Computed values

## CoAu2Te5 [C2/c, No. 15]
r2SCAN+rVV10 results
ΔE_f: -0.1 eV per atom

## Fe2SBr2 [Cmc21, No. 36]
r2SCAN+rVV10 results
ΔE_f: -0.6 eV per atom

## Ti3NbAs2 [Pmm2]
r²SCAN results
ΔE_f: -0.8 eV per atom

## Ni4Pd11ZnSe2 [P4/mmm, No. 123]
r²SCAN results
ΔE_f: -0.1 eV per atom